Computed values

We ran LDA on Pb4SeS2Te (Pmmm, no. 47) (remark: doubtful: the gap is so narrow that the bands may be crossed or inverted) and found that its calculated minimum direct energy gap is 0.034 eV.